compound; space group; system; method; remark; result
MnTe; P6_3/mmc, hexagonal; external pressure of 1 GPa; vdW-DF; doubtful; density of electronic states g(E) within roughly 0.2 eV on either side of the Fermi level 0.229 states/eV per atom
WPtS4; P-6m2, hexagonal; -; optB86b-vdW; -; density of electronic states g(E) within roughly 0.2 eV on either side of the Fermi level 0.531 states/eV per atom
PbHgTe2; R-3m; -; DFT (PBEsol); -; "density of electronic states g(E) within roughly 0.2 eV on either side of the Fermi level 0.353 states/eV per atom; average electron speed at the Fermi level 7.058 10⁵ m/s"
Pb3Si; R3m, rhombohedral; -; DFT (PBEsol); -; density of electronic states g(E) within roughly 0.2 eV on either side of the Fermi level 0.253 states/eV per atom
hcp Cd; -; uniaxial strain ε = +0.75% along [11-20]; DFT (PBE); -; "density of electronic states g(E) within roughly 0.2 eV on either side of the Fermi level 0.313 states/eV per atom; average electron speed at the Fermi level 11.77 10⁵ m/s; elastic strain energy 0.103 meV/atom; applied uniaxial stress (σ > 0 for tension) 0.142 GPa"
Ni8CN; P4/mmm; -; DFT (PBE); -; "density of electronic states g(E) within roughly 0.2 eV on either side of the Fermi level 1.464 states/eV per atom; spin polarization ratio near the Fermi energy -29.56 %; highest spin magnetic moment among all atomic sites 0.618 μ_B"
CuCo; P3m1; on the lattice of RhCo; DFT-LDA; -; "density of electronic states g(E) within roughly 0.2 eV on either side of the Fermi level 0.646 states/eV per atom; average electron speed at the Fermi level 4.136 10⁵ m/s; spin polarization ratio near the Fermi energy -46.22 %; highest spin magnetic moment among all atomic sites 1.685 μ_B"
Ga3AlPBi3; Cm, monoclinic; at the lattice parameters of Ga3AlPSb3; DFT (PBE); -; density of electronic states g(E) within roughly 0.2 eV on either side of the Fermi level 0.074 states/eV per atom
InB3N2As2; Pmm2, orthorhombic; -; r2SCAN meta-GGA; doubtful; density of electronic states g(E) within roughly 0.2 eV on either side of the Fermi level 0.024 states/eV per atom
TaWRu2; Pmmm, orthorhombic; -; DFT-LDA; -; "density of electronic states g(E) within roughly 0.2 eV on either side of the Fermi level 1.022 states/eV per atom; average electron speed at the Fermi level 4.394 10⁵ m/s"
Ti4Si3Ge; Fmmm; -; r2SCAN meta-GGA; -; density of electronic states g(E) within roughly 0.2 eV on either side of the Fermi level 0.559 states/eV per atom
Fe2CoNi; Fm-3m, cubic; external pressure of 6 GPa; vdW-DF-cx; -; "density of electronic states g(E) within roughly 0.2 eV on either side of the Fermi level 1.463 states/eV per atom; average electron speed at the Fermi level 1.990 10⁵ m/s; spin polarization ratio near the Fermi energy -79.83 %; highest spin magnetic moment among all atomic sites 2.620 μ_B"
SrSnPb2; P4/mmm; at 0.5 GPa; DFT (PBE); doubtful; "density of electronic states g(E) within roughly 0.2 eV on either side of the Fermi level 0.421 states/eV per atom; average electron speed at the Fermi level 4.712 10⁵ m/s"
HfNb3N4; R-3m, rhombohedral; -; DFT (PBEsol); -; density of electronic states g(E) within roughly 0.2 eV on either side of the Fermi level 0.395 states/eV per atom
RbVO2; P4/mmm, tetragonal; at the lattice parameters of KVO2; SCAN; -; "density of electronic states g(E) within roughly 0.2 eV on either side of the Fermi level 0.602 states/eV per atom; average electron speed at the Fermi level 2.441 10⁵ m/s; spin polarization ratio near the Fermi energy 100 %; highest spin magnetic moment among all atomic sites 2.456 μ_B"
γ-TiCu; -; -; revTPSS; -; "density of electronic states g(E) within roughly 0.2 eV on either side of the Fermi level 0.617 states/eV per atom; average electron speed at the Fermi level 3.816 10⁵ m/s"
SrSnNb2O6; P4/mmm, tetragonal; -; vdW-DF-C09; -; density of electronic states g(E) within roughly 0.2 eV on either side of the Fermi level 0.340 states/eV per atom
AuBe5-type HfNi5; -; -; r²SCAN+rVV10; -; density of electronic states g(E) within roughly 0.2 eV on either side of the Fermi level 0.986 states/eV per atom
TiMo6Al; Pm-3, cubic; -; LDA (VWN); -; density of electronic states g(E) within roughly 0.2 eV on either side of the Fermi level 0.715 states/eV per atom
W2Ni; Fm-3m, cubic; -; r²SCAN+rVV10; -; "density of electronic states g(E) within roughly 0.2 eV on either side of the Fermi level 1.194 states/eV per atom; average electron speed at the Fermi level 4.009 10⁵ m/s"
NbW2; I4/mmm, tetragonal; -; DFT-LDA; -; "density of electronic states g(E) within roughly 0.2 eV on either side of the Fermi level 0.405 states/eV per atom; average electron speed at the Fermi level 8.030 10⁵ m/s"
cubic sodium tungsten bronze (NaWO3); -; -; DFT (PBE); doubtful; density of electronic states g(E) within roughly 0.2 eV on either side of the Fermi level 0.202 states/eV per atom
SrMg; Pm-3m, cubic; -; DFT-LDA; -; "density of electronic states g(E) within roughly 0.2 eV on either side of the Fermi level 0.762 states/eV per atom; average electron speed at the Fermi level 4.902 10⁵ m/s"
Pb2ZnSe3; P-3m1, trigonal; -; DFT (PBEsol); doubtful; density of electronic states g(E) within roughly 0.2 eV on either side of the Fermi level 0.016 states/eV per atom